| Crystal | Symmetry | System | Method | Total net spin on carbon atoms [electrons] | Total net spin on phosphorus atoms [electrons] | Total net spin on silicon atoms [electrons] |
|---|---|---|---|---|---|---|
| 3C-SiC | F$\bar{4}$3m | Va$_{\mathrm{C}}$–P$_{\mathrm{Si}}$ pair, 3C polytype, charge +2, spin 1/2, about C3v symmetry | r2SCAN on HSE06 geometries | 0.33 | 0.33 | 0.34 |